Crystal  Symmetry  Method  Result
Na2GeSe3  P21/c, monoclinic  r²SCAN+rVV10  V/N 26 Å³ per atom
Na2FeOS  P4/mmm  DFT (r2SCAN)  largest atomic magnetic moment 3.01 Bohr magnetons; magnetic polarization J 0.00 T